Calculations on the (010) surface of ZrTiNb2N4 (C2/m) (6.3 Å film) with PET-MAD-S 1.6 (machine-learned potential) yield a surface energy of 2.64 J/m2.
Calculations on the (100) surface of B27 TiSi (slab thickness = 6.5 Å) with PBEsol (remark: doubtful: it includes the strain energy of another functional's geometry) yield a surface energy of 2.51 J/m2.
With r2SCAN+D4, we obtain for the (110) surface of HgTe (#216) (slab thickness = 13.8 Å) (remark: doubtful: it includes the strain energy of another functional's geometry) a surface energy of 0.23 J/m2.
Calculations on the (110) surface of PtPd (#141) (slab thickness = 9.8 Å) with EAM (force field) yield a surface energy of 2.20 J/m2.
Calculations on the (001) surface of TiB (#62) (slab thickness = 6.8 Å) with PBEsol yield a surface energy of 3.41 J/m2.
Calculations on the (11-20) surface of CsKBr2 (#166) (slab thickness = 7.5 Å) with PW91 (remark: doubtful: it includes the strain energy of another functional's geometry) yield a surface energy of 0.18 J/m2.
Calculations on the (11-20) surface of ZrNbC2 (#166) (slab thickness = 8.0 Å) with PBEsol yield a surface energy of 3.37 J/m2.
Calculations on the (001) surface of WGeSi (#12) (slab thickness = 18.1 Å) with PET-OMAD-S (machine-learned potential) yield a surface energy of 1.56 J/m2.
With PBEsol, we obtain for the (010) surface of LiAg3Pd2H4 (#38) (slab thickness = 9.2 Å) a surface energy of 0.83 J/m2.
Calculations on the (111) surface of TiAg3 (Pm-3m) (7.1 Å film) with EAM (force field) yield a surface energy of 1.03 J/m2.
With PBEsol, we obtain for the (001) surface of MnFeGaAs (#4) (slab thickness = 4.7 Å) a surface energy of 1.22 J/m2.
Calculations on the (11-20) surface of SrMg2N2 (P-3m1) (7.3 Å film) with LDA (remark: doubtful: it includes the strain energy of another functional's geometry) yield a surface energy of 1.49 J/m2.
Calculations on the (010) surface of Nb2AsP (#44) (slab thickness = 6.9 Å) with MACE-MPA-0 (machine-learned potential) yield a surface energy of 2.14 J/m2.
With PBEsol, we obtain for the (11-20) surface of ScAlO3 (#161) (slab thickness = 5.1 Å) a surface energy of 1.52 J/m2.
Calculations on the (010) surface of orthorhombic CoTe2 (#58) (slab thickness = 9.4 Å) with PBEsol (remark: doubtful: it includes the strain energy of another functional's geometry) yield a surface energy of 0.60 J/m2.
Calculations on the (110) surface of Fe2CoNi2 (I4mm) (3.5 Å film) with PBEsol yield a surface energy of 2.70 J/m2.
With PBEsol, we obtain for the (11-20) surface of RbSmS2 (#166) (slab thickness = 6.2 Å) a surface energy of 0.65 J/m2.
With PET-OMAD-S (machine-learned potential), we obtain for the (110) surface of RhPtPb4 (#67) (slab thickness = 10.1 Å) a surface energy of 0.58 J/m2.
With PET-OMat-S (machine-learned potential), we obtain for the (100) surface of pyrite-type PdSe2 (slab thickness = 6.2 Å) a surface energy of 0.19 J/m2.
With PBEsol, we obtain for the (101) surface of L10 NiFe (P4/mmm) (10.3 Å film) (remark: doubtful: it includes the strain energy of another functional's geometry) a surface energy of 2.51 J/m2.
With MACE-MPA-0 (machine-learned potential), we obtain for the (10-10) surface of CoPd (#166) (slab thickness = 6.2 Å) a surface energy of 1.62 J/m2.
Calculations on the (10-10) surface of hexagonal CdSe (slab thickness = 7.6 Å) with MS2 (remark: doubtful: it includes the strain energy of another functional's geometry) yield a surface energy of 0.29 J/m2.
With PBE+D3, we obtain for the (10-10) surface of wurtzite CdS (slab thickness = 7.3 Å) (remark: doubtful: it includes the strain energy of another functional's geometry) a surface energy of 0.48 J/m2.
Calculations on the (001) surface of MoPt2 (#71) (slab thickness = 8.3 Å) with PET-OMAD-S (machine-learned potential) yield a surface energy of 2.40 J/m2.
With PET-OMat-S+D3(BJ) (machine-learned potential), we obtain for the (11-20) surface of In2PSb (#156) (slab thickness = 6.7 Å) a surface energy of 0.54 J/m2.
Calculations on the (010) surface of Ca4PAsI2 (#12) (slab thickness = 6.5 Å) with LDA (remark: doubtful: it includes the strain energy of another functional's geometry) yield a surface energy of 0.90 J/m2.
With PBE, we obtain for the (110) surface of zinc-blende CdTe (F-43m) (13.6 Å film) a surface energy of 0.20 J/m2.
Calculations on the (010) surface of ZrW2TiC4 (#12) (slab thickness = 4.7 Å) with PBE yield a surface energy of 2.98 J/m2.
With PET-OMat-S (machine-learned potential), we obtain for the (10-10) surface of TaAl (R-3m) (5.1 Å film) a surface energy of 1.69 J/m2.
With PBE+D3(BJ), we obtain for the (11-20) surface of GaAlAsSb (R3m) (8.3 Å film) (remark: doubtful: it includes the strain energy of another functional's geometry) a surface energy of 0.73 J/m2.
Calculations on the (110) surface of β-Sn (slab thickness = 8.2 Å) with PBE (remark: doubtful: it includes the strain energy of another functional's geometry) yield a surface energy of 0.47 J/m2. As measured, Sn (I41/amd) has a mean surface energy of 0.68 J/m² (polycrystal).
Calculations on the (010) surface of In2GaAl2P5 (#8) (slab thickness = 8.0 Å) with PET-OMAD-S (machine-learned potential) yield a surface energy of 0.83 J/m2.